Calculated properties

r²SCAN+rVV10 gives Pbcn-phase HfO$_2$ with Mg substituting 3.12% of the cations, compensated by O vacancies at 1.56% of O sites (coherent with the (001) plane of the polar phase at -1% biaxial strain, in its own most stable orientation, one SQS supercell (Hf$_{31}$MgO$_{63}$)) an average Bader charge of Mg of 1.76 e, an average Bader charge of Hf of 2.73 e and an average Bader charge of O of -1.37 e.